Computed values

[r2SCAN] rhombohedral Na2 Zn3 (R-3m): mean atomic volume = 20.8 Å^3/atom
[HSE06] orthorhombic ordered Sc0.5Al0.5N (Pmc2_1): HSE06 Fermi surface complexity factor for electrons = 1.1, HSE06 conduction-band effective mass in the light-mass direction = 0.78 m₀, largest principal electron effective mass (HSE06) = 0.96 m₀, minimum vertical separation between the two lowest conduction bands near the CBM (HSE06) = 0.30 eV, assured Fermi surface complexity factor for electrons from HSE06 = 1, assured DOS mass md* for electrons from HSE06 = 0.40 m₀
[r2SCAN] trigonal Al1 Be4 Cr1 (P-3m1): mean atomic volume = 9.8 Å^3/atom
[r²SCAN+rVV10] cubic barium metatitanate (Pm-3m): calculated density = 6.13 g/cm^3, formation energy with respect to competing phases = 6 meV per atom, cohesive energy Ec = 6.61 eV atom⁻¹; vs experiment: density = 6 g/cm³ (cubic perovskite)